Calculations on a nanosheet of As$_2$Sb$_2$Br$_5$ClI$_6$ with SevenNet-l3i5 (machine-learned potential) yield a mixing energy relative to isostructural AsSbCl$_3$I$_3$ and AsSbBr$_3$I$_3$ sheets of 0.232 meV per atom.